Calculated properties

RPBE//rev-vdW-DF2 gives the reaction cyclo[C(CH2CH3)CH2CH2CHCH]* → EtCpH* + H* on Co(0001) (EtCpH: 1-ethylcyclopentadiene) an activation barrier relative to the adsorbed reactant of 0.44 eV.
ωB97M-V/SMD//B3LYP-D4 with no outer waters predicts that the aqueous conversion of [In(C2H5O7P2)(OH)(H2O)3]⁻ (octahedral, singlet, ligand bound by 2 phosphoryl O, protonated at alcohol O and phosphoryl O) to [In(C2H5O7P2)(OH)(H2O)2]⁻ (octahedral, singlet, ligand bound by 3 phosphoryl O, protonated at alcohol O and phosphoryl O) (balanced by liquid water; ligand, in any protonation state: 1-hydroxyethane-1,1-diphosphonate) (remark: not checked against measurements) has a ΔG° at 25 °C of 17.8 kJ/mol.